* C15 PrNi2: r²SCAN Bader partial charge averaged over Pr sites 1.21 e, Bader partial charge averaged over Ni sites -0.61 e
* RhSeF in P3m1, #156: HSE calculated E_g^dir 2.78 eV, calculated band-gap energy (incl. SOC) 1.70 eV